* Ca2CuSn3 (Pmm2): DFT (r2SCAN) interband contribution to ε_2 at 3 eV 14, interband contribution to ε_2 at 5 eV 6.6